Computed values

compound, space group, system, method, remark, largest local spin magnetic moment μ_spin [μB]
Rb2RuCl4Br2, I4/mmm, "(100) surface, 7.1 Å film", r2SCAN, -, 1.457
Np4SO3, Pm-3m, -, HSE06, -, 3.371
ScZrRuCo, P4mm, -, HSE06, doubtful, 1.466
Cs2MgMnF6, P4/mmm, -, rSCAN, -, 4.624
BaSr2Ti3O9, P4/mmm, "N substituting for O (site 4 of 4), 11.1% N", r2SCAN, doubtful, 0.617
γ-vanadium dihydride, -, "neutral O interstitial defect (O_i), 24-atom cell", r2SCAN, doubtful: the result may have an error that comes from the set-up or the analysis, 1.214
SiN2, Pa-3, "Nb at the Si position (Nb_Si), 1 in 16", r2SCAN, doubtful, 0.531
KNaRu2O6, C2/c, -, PBEsol, not the ground state, 0.452
chalcopyrite copper thiogallate, I-42d, "Sc at the Cu position (Sc_Cu), 1 in 10", r2SCAN+rVV10, -, 0.660
BaFeTeO6, P312, -, SCAN+rVV10, -, 1.719
Sr2FeNbO6, P21/c, -, HSE06, not the ground state, 4.189
double perovskite In2MnNiO6, -, "(010) surface plane, 8.0 Å film", HSE06, -, 2.820